Simulation summary

Crystal & Space group & Method & ρλ product along [001] [10⁻¹⁶ Ω m²] \\
\hline
Mo2Si & I4/mcm, #140 & DFT-r2SCAN & 6.263 \\
YNi2Ge2 & I4/mmm & DFT-PBEsol & 9.434 \\